{"compound": "As2OS2", "space_group": "P1", "system": "neutral As interstitial, 30-atom cell", "method": "r²SCAN+D3(BJ)", "maximum atomic displacement in the host lattice [angstrom]": 1.327}
{"compound": "orthorhombic Pd3ZnO6", "space_group": "Cmmm, #65", "system": "neutral Zn self-interstitial, 40-atom supercell", "method": "r²SCAN", "maximum atomic displacement in the host lattice [angstrom]": 0.522}
{"compound": "rhombohedral Ca3Ag2Al7", "space_group": "R-3m, #166", "system": "neutral interstitial C, 48-atom supercell", "method": "r²SCAN", "maximum atomic displacement in the host lattice [angstrom]": 0.616}
{"compound": "monoclinic Ga5NPAs3", "space_group": "Cm, #8", "system": "neutral interstitial H, 30-atom supercell", "method": "r²SCAN", "maximum atomic displacement in the host lattice [angstrom]": 0.538}
{"compound": "Sr2IrCoSi2", "space_group": "P-4m2", "system": "neutral Ar interstitial, 24-atom cell", "method": "r²SCAN", "maximum atomic displacement in the host lattice [angstrom]": 0.211}
{"compound": "Na2FeGeS4", "space_group": "I-4", "system": "neutral Na interstitial, 32-atom cell", "method": "r²SCAN", "maximum atomic displacement in the host lattice [angstrom]": 1.470}
{"compound": "orthorhombic Rb2PdN2O4Cl2", "space_group": "Cmce, #64", "system": "neutral interstitial Cu, 44-atom supercell", "method": "r²SCAN", "maximum atomic displacement in the host lattice [angstrom]": 1.524}
{"compound": "In4Ga4As3Sb5", "space_group": "Pmm2", "system": "neutral As interstitial, 32-atom cell", "method": "r²SCAN", "maximum atomic displacement in the host lattice [angstrom]": 1.397}
{"compound": "trigonal BaOsCoO6", "space_group": "P312, #149", "system": "neutral Os self-interstitial, 27-atom supercell", "method": "r²SCAN", "maximum atomic displacement in the host lattice [angstrom]": 0.354}
{"compound": "orthorhombic Y3Si4", "space_group": "Cmcm, #63", "system": "neutral Si vacancy (next to 2 Si), 28-atom supercell", "method": "r²SCAN", "maximum atomic displacement in the host lattice [angstrom]": 0.096}
{"compound": "orthorhombic Zr5TiZn6", "space_group": "Cmmm, #65", "system": "neutral Zn vacancy (next to 1 Ti, 6 Zn and 7 Zr), 36-atom supercell", "method": "r²SCAN", "maximum atomic displacement in the host lattice [angstrom]": 0.165}
{"compound": "monoclinic SrCa2Ag9", "space_group": "C2/m, #12", "system": "neutral Ca self-interstitial, 36-atom supercell", "method": "r²SCAN", "maximum atomic displacement in the host lattice [angstrom]": 1.434}